Calculated properties

Formula; Functional; Remark; Yttrium 3d5/2 ionisation energy (interior line, approx. 4 Å below the surface, relative to vacuum, calibrated against a single measured line) [eV]
F-terminated bixbyite Y2O3(111) (9.3 F nm⁻²); PBEsol ΔSCF on r2SCAN+rVV10 geometries; "its lab check passed, but had no case like this; one of several forms of this termination; its calibration, in a metal, may not carry over"; 160.67